According to r2SCAN+rVV10, AsOF (P21) has an elastic tensor component C11 of 28.1 GPa, an elastic tensor component C12 of -3.8 GPa, an elastic tensor component C13 of 5.7 GPa, an elastic tensor component C22 of 42.2 GPa, an elastic tensor component C23 of 20.3 GPa and an elastic tensor component C33 of 26.0 GPa.